Computed values

tetragonal ScPdGaAl4 intermetallic (space group #123) | PBEsol | lowest optical phonon at the zone centre (negative if imaginary) 119.1 cm⁻¹ | resistivity from phonons at 300 K (in the basal plane) 10.86 μΩ cm | resistivity from phonons at 300 K (along c) 23.36 μΩ cm | electron-phonon coupling constant λ 0.309 | electrons' mean free path at 300 K 11.67 nm
Rb2ZrBr6 (space group Fm-3m), on the lattice of Rb2ZrCl6 | RS-DDH | theoretical smallest direct gap 4.468 eV
cubic GaAg3 intermetallic (space group #221) | HSE06 | lowest optical phonon at the zone centre (negative if imaginary) 85.15 cm⁻¹
Pd (palladium), under uniaxial strain of -0.8% in the [111] direction | r2SCAN-L | density of states within about 0.2 eV of the Fermi level 2.293 states/eV per atom | mean Fermi velocity 2.754 10⁵ m/s | Drude plasma energy (mean over directions) 7.029 eV | Drude plasma energy (in the basal plane) 6.952 eV | Drude plasma energy (along c) 7.180 eV | resistivity times mean free path, ρλ (mean over directions) 4.533 10⁻¹⁶ Ω m²; vs experiment: unstrained Pd (Fm-3m): plasma energy = 5.5 eV, plasma energy = 6.5 eV (crystalline, Drude range up to 0.16 eV, damping 0.16 eV, optical), plasma energy = 5.67 eV (from infrared Drude fit, optical)
cubic ScNbW4 intermetallic (space group #216) | PET-OMAD-S (machine-learned potential) | energy of formation 0.02 eV/atom
monoclinic Sb2O3 (antimony(III) oxide) (space group #14), (010)-plane biaxial strain: -3.6%, cell clamped out of plane | LDA | energy relative to the unstrained cell 24.79 meV/atom | mean in-plane stress, positive in tension -7.564 GPa
rhombohedral Zn3GaAlO6 (zinc gallium aluminum oxide) (space group #160) | rev-vdW-DF2 | volume 11.1 Å³/atom
monoclinic La2Al2SeS3 (space group #8) | PET-OMat-S+D3(BJ) (machine-learned potential) | energy of formation -1.55 eV/atom
monoclinic NbAs2 (niobium diarsenide) (space group #12), +1% biaxial strain parallel to (001) | r2SCAN | longest distance from As to its first shell of neighbours 3.096 Å | strain normal to the (001) plane -0.544 %
CsRbAlInO4 (space group P2/m) | r2SCAN | energy of formation -1.94 eV/atom
tetragonal FeO2 (iron dioxide) (space group #102), under uniaxial strain of +1.6% in the [100] direction | WC | theoretical band gap 0.00 eV
Cu3Au-type Mn3Ge | HSE06 (remark: doubtful) | volume 16.8 Å³/atom